Computed values

When a 2D form of CdCl2-type I₂Ni (3-layer stack) is calculated with MACE-MPA-0+D3(BJ) (machine-learned potential) (remark: not the ground state), the cleavage energy Ecl is 0.3 J/m2.
We ran PBEsol on the neutral Ni self-interstitial in CoNiSi₄ (space group R3̄m) (pure-element reservoirs, 24-atom supercell) and found that its ΔEf is 0.5 eV.
We ran PBEsol on a P-on-O substitution (site 3 of 4) in LuO₇ScSi₂ (space group C2) (1 out of 21) and found that its net spin magnetic moment per cell is 1 Bohr magnetons and its max. atomic spin moment ms is 0.296 Bohr magnetons.
Experimentally, Co (Fm-3m) has a mean surface energy of 2.282 J/m² (high temperature, near melting point). We ran PBE on the beta-Co(110) surface (3.7 Å thin film) (remark: doubtful: it includes the strain energy of another functional's geometry) and found that its surface energy per unit area is 3.4 J/m2.
We ran PBE+D3 on a 2D form of Al₂SSe (space group P6₃mc) (2-layer stack) and found that its mh* (harmonic average over directions) is 3.735 m₀.
When the (0001) surface of α-quartz GeO2 (space group P3121) (7.7 Å film) is calculated with PBE+D3(BJ), the ionization energy is 8.2 eV.
We ran PBE on the FeNbZn₂(110) surface (space group P4/mmm) (7.7 Å thin film) and found that its work function is 4.2 eV.
When a Ga-on-Ge substitution in GePd₂Si (space group Pmn2₁) (doped with 12.5% gallium) is calculated with PBE, the density of states N(E) averaged over approximately EF ± 0.4 eV is 0.282 states/eV per atom.
We ran PBE on a (101̄0)-oriented film of BiRh (thickness ~7 Å, Mg replacing the outermost Bi atoms) and found that its work function is 3.8 eV.
When the Hf₂CH(112̄0) surface (space group R3̄m) (4.9 Å thin film) is calculated with PBEsol, the surface energy per unit area is 2.9 J/m2.
We ran MACE-MPA-0 (machine-learned potential) on C₂Ge₃Si₅ (space group I4̄m2) (remark: doubtful: it relaxed to a cell whose proportions differ from the given one's by over 8%; without LO-TO splitting) and found that its highest-frequency Γ mode without LO–TO splitting is 609 1/cm.
When Ti substituting for Zr (site 2 of 2) in HfZr3O8 (space group Pmm2) (1 in 6) is calculated with PBEsol, the lattice constant a is 3.554 angstrom, the length of lattice vector b is 7.133 angstrom, the lattice parameter c is 5.174 angstrom, the average distance from the impurity site to the 4 nearest atoms is 1.881 angstrom and the ΔV/V (per-atom volumes) is -0.514 %.
When CdTe (cubic, F-43m) is measured, the electron affinity is 4.4 eV. We ran LDA on the zinc-blende CdTe(110) surface (9.1 Å thin film) and found that its EA is 4.0 eV.
When the (010) surface of FeB-type TiSi (space group Pnma) (5.5 Å film) is calculated with PBE, the mean nearest-neighbour distance is 2.449 angstrom, the height difference between the highest and lowest nuclei in the film is 3.895 angstrom and the minimum nearest-neighbour distance is 2.375 angstrom.
When substitutional Si in a sheet of C (1 out of 32) is calculated with PBEsol (remark: doubtful), the ionization energy is 4.3 eV.
In the lab, bulk AlP (zincblende, F-43m) shows a smallest direct gap of 3.62 eV (298 K). When the wurtzite AlP(112̄0) surface (5.8 Å thin film) is calculated with HSE06, the theoretical minimum direct band gap is 2.266 eV.
When the Al₂AsP(112̄0) surface (space group P3m1) (15.7 Å thin film) is calculated with MACE-MPA-0 (machine-learned potential), the surface energy per unit area is 0.6 J/m2.
We ran PBE on CdMoO₆Te (space group P4̄2₁m) (remark: doubtful: it includes the strain energy of another functional's geometry) and found that its formation energy per atom is -1.4 eV/atom.
When As₂In₅P₂Sb (space group I4̄m2) is calculated with PET-MAD-S 1.6 (machine-learned potential), the elastic modulus C44 is 34.28 GPa, the Poisson's ratio (Hill) is 0.305, the empirically estimated Vickers hardness is 3.791 GPa, the polycrystalline longitudinal elastic wave velocity vl is 4.114 km s⁻¹, the aggregate shear-wave velocity VS is 2.179 km s⁻¹ and the θD from elastic constants is 237.4 K.
We ran PBEsol on Sb substituting for Ni in NiCo2S4 (space group I41/amd) (1 in 4) and found that its density of states N(E) averaged over approximately EF ± 0.4 eV is 0.475 states/eV per atom.
Experiment gives HfO2 (phase not stated) an electron affinity of 2.7 eV. We ran WC on the tetragonal HfO₂(100) surface (9.0 Å thin film) and found that its EA is 1.8 eV.
When the Al₂NbNi(100) surface (space group I4̄m2) (5.7 Å thin film) is calculated with r2SCAN, the density of states N(E) averaged over approximately EF ± 0.2 eV is 0.655 states/eV per atom.
We ran MACE-MPA-0 (machine-learned potential) on an Au-on-Zn substitution in P₂SrZn₂ (space group P3̄m1) (1 out of 12) and found that its substitution energy E_sub is 0.6 eV.
We ran r2SCAN+rVV10 on a 2D form of GaInS₂ (space group R3m) (1-layer) and found that its mh* (harmonic average over directions) is 3.372 m₀.